reaction Ru(C2H5)Cp(CO)2* → Ru(C2H5)Cp(CO)* + CO* on Ru(10-15)
functional: harmonic transition-state theory on RPBE//rev-vdW-DF2
log10 of the forward rate constant in s⁻¹ (200 °C): 12.3
log10 of the forward rate constant in s⁻¹ (300 °C): 12.4
log10 of the forward rate constant in s⁻¹ (400 °C): 12.5
log10 of the backward rate constant in s⁻¹ (300 °C, per site at unit coverages): -3.2
log10 of the reaction probability per collision from the gas (300 °C): -0.7

dissociation of adsorbed MoOF into adsorbed MoF and O on Mo(110)
functional: harmonic transition-state theory on r²SCAN+rVV10//rev-vdW-DF2
remark: the same calculation in rev-vdW-DF2 missed its lab check on barriers
log10 of the forward rate constant in s⁻¹ (200 °C): 5.6
log10 of the forward rate constant in s⁻¹ (300 °C): 6.8
log10 of the forward rate constant in s⁻¹ (400 °C): 7.7
log10 of the backward rate constant in s⁻¹ (300 °C, per site at unit coverages): 5.3